Computed values

ωB97X-D3(BJ) predicts that the reactant complex of the gas-phase protolysis Ta(CH3)3Cl2 + HCOOH → Ta(HCOO)(CH3)2Cl2 + CH4 (singlet) has a H–C distance (bond formed in the reaction) of 3.45 angstrom and a MBO(H–C) for the bond formed during the reaction of 0.00.
ωB97X-D3(BJ) gives the transition state of the gas-phase protolysis Pt(CH3)3Cp + CH3C(O)OH → Pt(CH3C(O)O)(CH3)2Cp + CH4 (singlet path) a length of the developing hydrogen–carbon bond of 1.42 angstrom and a Mayer bond index for the forming H-C bond of 0.44.
ωB97X-D3(BJ) gives the transition state of the gas-phase protolysis Pt(CH3O)(CH3)2Cp + CH3OH → Pt(CH3O)2(CH3)Cp + CH4 (singlet path) a length of the developing hydrogen–carbon bond of 1.30 angstrom and a Mayer bond index for the forming H-C bond of 0.53.
ωB97X-D3(BJ) predicts that the reactant complex of the gas-phase protolysis Pt(CH3)2(cod) + CH3CH2OH → Pt(CH3CH2O)(CH3)(cod) + CH4 (singlet; cod: 1,5-cyclooctadiene) has a H–C distance (bond formed in the reaction) of 2.81 angstrom and a MBO(H–C) for the bond formed during the reaction of 0.00.